{"formula": "Y2Ti2O5Te2", "sg": "I4/mmm, tetragonal", "xc": "r2SCAN+rVV10", "elastic stiffness C11 [GPa]": 154, "elastic stiffness C12 [GPa]": 72.8, "elastic stiffness C13 [GPa]": 34.5, "elastic stiffness C33 [GPa]": 53.0, "elastic stiffness C44 [GPa]": 24.0, "elastic stiffness C66 [GPa]": 84.5}
{"formula": "Sr3CaN2I2", "sg": "Cm, monoclinic", "xc": "r2SCAN+rVV10", "theoretical band gap [eV]": 2.31}
{"formula": "Hf3SnCN", "sg": "P-3m1, trigonal", "xc": "r2SCAN", "D(E_F) with spin-orbit interaction [per eV per atom]": 0.19}
{"formula": "Cs2MnAuCl6", "sg": "I4/mmm", "xc": "r2SCAN+U+rVV10", "conduction-band effective mass [m0]": 0.56}